Si dangling bond with three N back-bonds where Sb replaces the Si, near the Si3N4/GaN interface on the polar faces, a-Si3N4/GaN(000-1) N-face, interface 2, 1.0 Å into the a-Si3N4 by r2SCAN (remark: one site in one model; not checked against measurements) → passivation reaction energy (negative if exothermic) exchanging atoms with rhombohedral Sb and Si (Fermi level at mid-gap of GaN) 2.13 eV
Si4O5N2 on Si(001), Si dangling bond (backed by three Si, a model of the Pb1 centre) with Sb in place of the Si near the interface, at a depth of 1.1 Å in the Si from interface 2 by HSE06 (remark: one site in one model; not checked against measurements) → passivation reaction energy (negative if exothermic) exchanging atoms with rhombohedral Sb and Si (Fermi level at mid-gap of Si) -0.69 eV